Simulation summary

* GeTiSe3 in R-3, rhombohedral, 2D slab, thickness 1 layer: rVV10 net spin moment 0.06 μB per atom
* FeIr2Rh(100) surface in I4/mmm, tetragonal, d_slab = 3.8 Å: PBEsol net spin moment 0.78 μB per atom
* CrTiHfN3 in P3m1, trigonal: HSE06 (remark: not the ground state) net spin moment 0.34 μB per atom
* MoRh2Co(100) surface in I4/mmm, tetragonal, d_slab = 7.5 Å: PBEsol net spin moment 0.23 μB per atom